Computed values

r2SCAN+rVV10 predicts that F/Al(100) with 12.6 F atoms nm⁻² adsorbed on the originally clean surface (surface unit cell of 1.27 nm²) (remark: a rebuilt layer, which a real surface needn't reach; from a provisional projection) has a mean ICOHP of the intact back bonds to Al before the modification (surface Al bonded to 1 F of the added atoms) of -1.99 eV and a mean ICOHP of the intact back bonds to Al after the modification (surface Al bonded to 1 F of the added atoms) of -1.88 eV.